Formula & Symmetry & System & Method & Result \\
\hline
RhPt$_2$Sn & P4/mmm & - & r²SCAN & lattice constant a 3.950 Å; lattice parameter c 4.061 Å; ρ 16.03 g cm⁻³; mean nearest-neighbour (NN) spacing 2.793 Å \\
PtNi$_3$ & R$\bar{3}$m & - & PBEsol+SOC & DOS within ~0.2 eV of E$_F$ 1.672 states/eV per atom; largest local spin magnetic moment μ$_{spin}$ 0.700 Bohr magnetons; magnitude of the largest atomic orbital magnetic moment 0.065 Bohr magnetons \\
RbAgPbF6 & P312 & on the lattice of CsAgPbF6 & r²SCAN & total (electronic + ionic) dielectric constant 6.2 \\
In$_6$BiSbTe$_4$ & C2/m & - & r²SCAN & volume per atom 29.8 Å³/atom \\